DFT results

Task: estimate the r²SCAN result for AcLaO₂Te (I4mm).
Answer: electron effective mass in the ab plane 0.49 m_e and electron effective mass along [001] 2.4 m_e